GaMe3/Ir(111) (bare surface), coverage 0.98 per nm², reacted: split into GaCH3 (on Ir) and 2 × CH3 (on Ir), 2 Ga-C bonds opened by vdW-DF2 (remark: the same calculation in r2SCAN+rVV10 missed its lab check; other products may be lower) => reaction energy for chemisorption from the gas, with reaction at the surface (negative = exothermic) -2.17 eV